DFT results

Within r2SCAN, F on O's site next to Si on Y's site in cubic Y2O3 (Ia-3) (charge 0, on the Y site with 6 O at 2.25 to 2.33 Å) (remark: such values missed their lab check, which had only other elements) is found to have an Y 3d binding energy shift relative to defect-free bulk in the initial-state approximation (single atom 3.3 Å from the defect centre) of -0.01 eV, an Y 3d binding energy shift relative to defect-free bulk in the initial-state approximation (single atom 3.4 Å from the defect centre) of 0.05 eV, an initial-state chemical shift of the Y 3d binding energy with respect to the defect-free host, averaged over 2 atoms located 3.7 Å from the center of the defect of 0.23 eV, an Y 3d binding energy shift relative to defect-free bulk in the initial-state approximation (single atom 3.9 Å from the defect centre) of 0.28 eV, an Y 3d binding energy shift relative to defect-free bulk in the initial-state approximation (single atom 4.2 Å from the defect centre) of 0.07 eV and an Y 3d binding energy shift relative to defect-free bulk in the initial-state approximation (single atom 4.3 Å from the defect centre) of -0.02 eV.